Computed values

| Crystal | Symmetry | System | Theory | Remark | Result |
|---|---|---|---|---|---|
| Ti7Rh | No. 71 | (100) facet, film 6.1 angstroms in thickness | HISS | - | density of states within about 0.2 eV of the Fermi level 0.710 states/eV per atom |
| ZrTi2SnSe8 | C2/m | neutral Sn-on-Ti antisite, 36-atom cell, from the pure elements | LDA | - | formation energy 2.78 eV |
| MgY8S4 | No. 87 | (101) facet, film 7.3 angstroms in thickness | SOGGA | - | work function 3.05 eV |
| Zr3Fe2Ir | No. 123 | (110) facet, film 6.8 angstroms in thickness | r²SCAN | - | surface energy 1.84 J/m2 |
| BaRh2In5 | No. 71 | - | PET-OMAD-S (machine-learned potential) | - | formation energy -0.42 eV/atom |
| LaAu3Ge | No. 8 | (010) facet, film 13.0 angstroms in thickness | v2-sregTM | - | density of states within about 0.2 eV of the Fermi level 0.461 states/eV per atom |
| RbAlO2 | No. 122 | - | PBEsol | - | electron effective mass 0.37 m_e |
| Sr3Lu4O9 | No. 146 | substitutional yttrium on the lutetium site (Y(Lu)) (site 3 of 4), sublattice concentration 1/8 | HSE06 | - | substitution energy -0.13 eV |
| infinite-layer SrCuO2 | No. 123 | substitutional chromium on the copper site (Cr(Cu)), sublattice concentration 1/8 | r²SCAN | - | lattice constant a 3.922 Å; lattice constant c 3.442 Å; mean distance from the doped site to its 4 nearest neighbours 1.964 Å; change in volume per atom 0.604 % |
| Ba4Ca5 | No. 139 | substitutional yttrium on the barium site (Y(Ba)), sublattice concentration 1/12 | r2SCAN+SOC | - | density of states within about 0.4 eV of the Fermi level 1.474 states/eV per atom |
| Hf3RhCo2 | No. 123 | - | r²SCAN | - | density of states within about 0.2 eV of the Fermi level 0.548 states/eV per atom; spin polarisation near the Fermi level 45.07 %; largest spin moment on one atom 1.511 μB |
| double perovskite Cs2NaSbCl6 | - | neutral native sodium interstitial (Na(i)), relative to the pure elements, supercell of 30 atoms | HSE06 | doubtful: it includes the strain energy of another functional's geometry | formation energy -0.09 eV |
| BaMgAg2In2 | P-3m1 | Pb substituting for In, 12.5% Pb | MS-PBEl | - | density of states within about 0.4 eV of the Fermi level 0.474 states/eV per atom |
| GdSI | - | 2D sheet | HSE06 | - | calculated widest gap near the Fermi level 3.499 eV; calculated gap between filled and empty levels 3.499 eV; largest spin moment on one atom 7.012 μB |
| PtAu5 | No. 65 | (010) facet, film 17.9 angstroms in thickness | r²SCAN | - | surface energy 1.13 J/m2 |
| Co2Ni | No. 139 | (100) facet, film 6.1 angstroms in thickness | r²SCAN | - | mean distance to the nearest neighbour 2.363 Å; distance between the film's outermost nuclei 4.768 Å; shortest distance between two atoms 2.326 Å |